isolated slab with 8 metal-atom layers built from bulk P21/c ZrO₂ in the (-101) orientation, 1 NH₃ adsorbed on each surface per 35 Å² cell by r²SCAN+rVV10 (remark: not checked against measurements) -> mean NH₃–cation bond distance for surface NH₃ with 1 cation neighbour 2.40 angstrom, net Bader charge averaged over surface NH₃ units each bonded to 1 metal ion 0.05 e, mean bond length of surface oxygen with 2 cation neighbours 2.06 angstrom, mean Bader charge of 2-coordinate oxygen at the surface -1.30 e, mean bond length of surface oxygen with 3 cation neighbours 2.12 angstrom, mean Bader charge of 3-coordinate oxygen at the surface -1.32 e
vacuum-separated HfO₂ (001) slab containing 6 cation planes and constructed from the tetragonal structure (space group P42/nmc), 2 adsorbed NH₃ per face per 25 Å² surface unit cell, indices based on a 3.6 × 3.6 × 5.2 Å unit cell by r²SCAN+rVV10 (remark: not checked against measurements; it may have no barrier to the lower form; only metastable) -> mean NH₃–cation bond distance for surface NH₃ with 1 cation neighbour 2.41 angstrom, net Bader charge averaged over surface NH₃ units each bonded to 1 metal ion 0.02 e, mean bond length of surface oxygen with 2 cation neighbours 2.05 angstrom, mean Bader charge of 2-coordinate oxygen at the surface -1.30 e, mean bond length of surface oxygen with 4 cation neighbours 2.22 angstrom, mean Bader charge of 4-coordinate oxygen at the surface -1.33 e